{"formula": "YRh2Si2", "sg": "I4/mmm", "xc": "r2SCAN+SOC", "remark": "not checked against measurements", "areal ballistic conductance for transport normal to the (001) plane [×10¹⁵ S/m²]": 0.585, "areal ballistic conductance for transport normal to the (100) plane [×10¹⁵ S/m²]": 0.422, "areal ballistic conductance for transport normal to the (110) plane [×10¹⁵ S/m²]": 0.410, "areal ballistic conductance for transport normal to the (101) plane [×10¹⁵ S/m²]": 0.445, "areal ballistic conductance for transport normal to the (111) plane [×10¹⁵ S/m²]": 0.433, "direction-averaged specific Sharvin conductance [×10¹⁵ S/m²]": 0.479}
{"formula": "Bi at the Σ11 (113)[1-10] symmetric tilt grain boundary of fcc Cu", "case": "substituting on the most open Cu site, one solute atom per 0.85 nm²", "xc": "DFT-r2SCAN", "remark": "this method missed its lab check", "segregation energy ΔE_seg from a bulk Cu substitutional site (negative if bound) [eV]": -0.59}